According to r²SCAN on r²SCAN+rVV10 geometries, a surface Ti atom (bonded to H and 8 Si, and to Si of the adsorbate; 0.1 Å above the adsorbate-free surface's top heavy atom; one of 3 alike) beside intact adsorbed Si2H6 on pristine C54 TiSi2(001) (adsorption density 0.64 nm⁻²) (remark: the thin slab distorts; the surface is metastable, as it has a lower form; partly dissociated, with a bond stretched by over 18%; at best metastable, as a reacted form is lower) has a Bader effective charge of titanium in the ground state of 1.31 e, a QTAIM charge of Ti in the presence of the core hole, including the hole's charge of 0.91 e and a CLS_max − CLS_min for Ti 2p3/2 over like atoms (initial state) of 0.31 eV.